{"compound": "monoclinic HfO₂", "system": "F at the O position complexed with Ti at the Hf position (FO–TiHf), charge 0, spin 1/2, on the O site with 3 Hf at a mean 2.08 Å, about C1 symmetry, nucleus: Hf with 7 O at 2.04 to 2.25 Å, 3.32 Å from the atom with the most spin", "method": "r2SCAN on HSE06 geometries", "remark": "hardly checked against measurements for such a metal; the isotropic part lacks core polarization", "isotropic component of the ¹⁷⁷Hf hyperfine tensor [MHz]": 6.81, "¹⁷⁷Hf anisotropic hyperfine parameter b (A∥ = a + 2b) [MHz]": 0.22}